First-principles data

According to ωB97X-D3(BJ), the ligand-exchange pathway from TiH2I2 + SiH4 to TiH3I + SiH3I in the gas phase has a r(Ti–I) of the reacting bond in the first reactant of 2.50 Å, a Ti-I Mayer BO (reacting bond, reactant 1) of 1.24, an atomic charge of Ti in the first reactant from Hirshfeld population analysis of 0.34 e, a Si–H interatomic distance for the bond undergoing reaction in the second reactant of 1.48 Å, a Si–H Mayer bond order in the second reactant (reacting bond) of 0.96 and a silicon partial charge in reactant 2 (Hirshfeld scheme) of 0.29 e.